Simulation summary

| crystal | case | theory | remark | transition level above valence band of 4H-SiC (+1/0) [eV] | transition level below conduction band of 4H-SiC (+1/0) [eV] | transition level above valence band of amorphous SiO2 (+1/0) [eV] | transition level below conduction band of amorphous SiO2 (+1/0) [eV] |
|---|---|---|---|---|---|---|---|
| N_C defect near the polar-face SiO₂/4H-SiC interface | site bound to 4 Si in 4H-SiC, 1.5 Å from interface 1, where its (0001) silicon face meets SiO₂ | DFT-HSE06 | one site in one model; this method missed its lab check | 3.09 | 0.05 | 5.25 | 2.22 |